Calculated properties

| compound | symmetry | system | method | result | experiment |
|---|---|---|---|---|---|
| ordered Sn0.5Si0.5O2 | Cmmm | - | r2SCAN | lowest optical phonon at the zone centre (negative if imaginary) 149.3 cm⁻¹; mean lattice thermal conductivity at 300 K 31.20 W/(m K); mean lattice thermal conductivity at 300 K with a single isotope of each element 32.48 W/(m K) | - |
| TiSn2Se6 | C2/m | - | r2SCAN+rVV10 | volume 25.2 Å³/atom | - |
| BeO | P42/mnm | at 5 GPa | HSE06 | calculated band gap 9.28 eV | BeO (P63mc) at ambient pressure: band gap 10.59 eV (ground-state structure, not zinc-blende; at Γ) |
| ordered K1.5Na0.5Mo0.5W0.5O4 | P3m1 | under uniaxial strain of -0.5% in the [11-20] direction | SOGGA | energy relative to the unstrained cell 0.092 meV/atom; uniaxial stress, positive in tension -0.191 GPa | - |